the net ALD reaction MoF5(g) + 5/2 CH3CH(CH3)OH(g) → Mo(s) + 5 HF(g) + 5/2 CH3C(CH3)O(g) was studied in ωB97M(2) with measured sublimation enthalpies (remark: the same calculation in ωB97M-V missed its lab check), where its ΔH_rxn(298 K) equals 1.09 eV.
the reaction Ru(MeCp)2(g) + CH3CH(CH3)OH(g) → Ru(s) + CH3C(CH3)O(g) + 4 CH3CCH(g) was studied in CCSD(T) with measured sublimation enthalpies, where its ΔH_rxn(298 K) equals 6.82 eV.
the reaction RhH(PF3)4(g) + SiH4(g) → RhSi(s) + 4 PF3(g) + 5/2 H2(g) was studied in ωB97M-V with measured sublimation enthalpies and rev-vdW-DF2's formation energy of the solid (remark: this method missed its lab check), where its ΔH_rxn(298 K) equals -0.27 eV.
the reaction 2 Ru(Me-amd)2(CO)2(g) + 4 SiHCl3(g) → Ru2Si3(s) + SiCl4(g) + 4 CH3NCCH2(g) + 4 HCN(g) + 4 CO(g) + 4 H2(g) + 8 HCl(g) (Me-amd: N,N'-dimethylacetamidinate) was studied in ωB97M(2) with measured sublimation enthalpies and rev-vdW-DF2's formation energy of the solid (remark: the same calculation in ωB97M-V missed its lab check), where its ΔH_rxn(298 K) equals 17.91 eV.
the reaction 3 Al(CH3CH(CH2)CH3)3(g) + Ti(N(CH3)2)4(g) → Al3Ti(s) + 9 CH3C(CH2)CH3(g) + 4 CH3NCH2(g) + 13/2 H2(g) was studied in ωB97M-V with measured sublimation enthalpies and rev-vdW-DF2's formation energy of the solid (remark: this method missed its lab check), where its ΔH_rxn(298 K) equals 10.03 eV.
the reaction NbH3Cp2(g) + 2 SiCl4(g) + 23/6 H2(g) → NbSi2(s) + CpH(g) + 5/3 CH3CCH(g) + 8 HCl(g) was studied in CCSD(T) with measured sublimation enthalpies and rev-vdW-DF2's formation energy of the solid, where its ΔH_rxn(298 K) equals 7.07 eV.
Within ωB97M-V with measured sublimation enthalpies, the reaction Rh(C2H4)2Cp(g) + 49/4 O2(g) → Rh(s) + 9 CO2(g) + 13/2 H2O(g) (remark: this method missed its lab check) is found to have a ΔH_rxn(298 K) of -54.50 eV.
Within ωB97M(2) with measured sublimation enthalpies, the reaction CoCl2(g) → Co(s) + Cl2(g) (remark: the same calculation in ωB97M-V missed its lab check) is found to have a ΔH_rxn(298 K) of 1.14 eV.
the reaction IrF6(g) + 3/2 SiH4(g) → Ir(s) + 3/2 SiF4(g) + 3 H2(g) was studied in CCSD(T) with measured sublimation enthalpies, where its ΔH_rxn(298 K) equals -16.13 eV.
the gas-to-solid reaction forming one MoSi2(s) from MoCl5(g) and 13/2 SiH2Cl2(g), with 9/2 SiCl4(g) and 13/2 H2(g) as by-products was studied in ωB97M-V with measured sublimation enthalpies and rev-vdW-DF2's formation energy of the solid (remark: this method missed its lab check), where its ΔH_rxn(298 K) equals -6.87 eV.
Within ωB97M(2) with measured sublimation enthalpies and rev-vdW-DF2's formation energy of the solid, the reaction 3 Ir(Me-amd)(CO)2(g) + 10 SiH2I2(g) → Ir3Si5(s) + 5 SiI4(g) + 3 CH3CHNCH3(g) + 3 CH2NH(g) + 6 CO(g) + 17/2 H2(g) (Me-amd: N,N'-dimethylacetamidinate) (remark: the same calculation in ωB97M-V missed its lab check) is found to have a ΔH_rxn(298 K) of 1.07 eV.
the net deposition reaction TiBr4 (g) + 8 SiH3Cl (g) -> TiSi2 (s) + 2 SiBr2 (g) + 4 SiCl2 (g) + 12 H2 (g) was studied in ωB97M-V with measured sublimation enthalpies and rev-vdW-DF2's formation energy of the solid (remark: this method missed its lab check), where its ΔH_rxn(298 K) equals 6.96 eV.